Within r2SCAN, triclinic Cu$_{4}$Mo$_{5}$O$_{17}$ (space group P$\bar{1}$) is found to have an average Bader charge of Cu of 1.01 e, an average Bader charge of Mo of 2.71 e and an average Bader charge of O of -1.04 e.